Computed values

* Rb3Bi3USe8 (R-3m): r2SCAN+rVV10 maximum spin moment within an atomic sphere 2.01 μ_B